{"compound": "anatase TiO2", "space_group": "I41/amd", "system": "N on O's site next to N on O's site, in its lowest form at each charge", "method": "HSE06", "remark": "its two charges lie on unlike sites or axes; not checked against measurements", "transition level ε(4+/2+) measured from the VBM [eV]": 2.50, "pressure coefficient of the (+4/+2) charge transition level with respect to the valence band edge [meV/GPa]": -20, "∂(E_CBM − ε(+4/+2))/∂P [meV/GPa]": 18}
{"compound": "H-covered 4H-SiC(000-1) with bilayer steps, apart from the reacting sites", "system": "reaction B(CH3)3(g) → B(CH3)2* + CH3* (dissociative adsorption) at two neighbouring atoms of a step's edge (bare Si and bare Si), 2.62 nm² surface cell", "method": "HSE06-D3(BJ)//r2SCAN+rVV10", "remark": "r2SCAN+rVV10 missed its lab check on barriers; a spin crossing wasn't calculated; a structure isn't fully relaxed; its electronic state is in doubt", "E_TS relative to separated reactants [eV]": -1.09}